LuMn2Sb2 (P-3m1); DFT (PBEsol); formation energy -0.15 eV atom⁻¹